Computed values

According to LAK, Sn2BO3Br (P321) has an E_f of -1.82 eV/atom.
According to MACE-MPA-0 (machine-learned potential), ScPt2Ge (Cmcm) has an E_f of -0.99 eV/atom.